DFT (PBEsol) gives NiZrSi2 (space group Pmn21) a density of states within about 0.2 eV of the Fermi energy of 0.304 states/eV per atom. r2SCAN meta-GGA predicts that SnPb2SeTe2 (space group P-3m1) has a lattice parameter a of 4.501 Å, a cell length c of 11.01 Å, a mass density of 7.456 g/cm^3, a mean nearest-neighbor separation of 3.146 Å, a distance from lead to the closest atom in its first coordination shell of 3.111 Å and a largest Pb–ligand distance in the first coordination shell of 3.254 Å. optB88-vdW gives Ni2AgSb (space group R-3m) (at 4.5 GPa) a density of states within about 0.2 eV of the Fermi energy of 0.559 states/eV per atom. DFT (PBE) gives VTiBa2S6 (space group P-3m1) (+2% biaxial strain in the (0001) plane, other dimensions held) a net spin moment of 0.02 μ_B/atom. MACE-MPA-0 (machine-learned potential) gives SnSi4C5 (space group Imm2) (remark: without LO-TO splitting) a highest phonon wavenumber at q = 0 (without LO–TO splitting) of 814 cm-1. DFT (PBEsol) gives GaAlP2 (space group P3m1) an average volume per atom of 20.3 Å³ per atom. PET-OMat-S (machine-learned potential) predicts that InScY6N8 (space group P2/m) has a heat of formation of -1.54 eV atom⁻¹. PET-OMat-S (machine-learned potential) gives Ga3N2As (space group P3m1) (+1% biaxial strain in the (0001) plane) an average volume per atom of 15.4 Å³ per atom.